Computed values

We ran Stillinger-Weber (force field) on Hg2Cd3SSe4 (R3m) and found that its elastic constant C44 is 24.13 GPa, its Poisson's ratio (Hill average) is 0.291, its longitudinal speed of sound in a polycrystal is 3.712 km/s, its transverse speed of sound in a polycrystal is 2.016 km/s and its elastic Debye temperature is 222.6 K.
When CdHfN2 (I41/amd) is calculated with DFT (PBEsol), the formation energy is -0.85 eV per atom.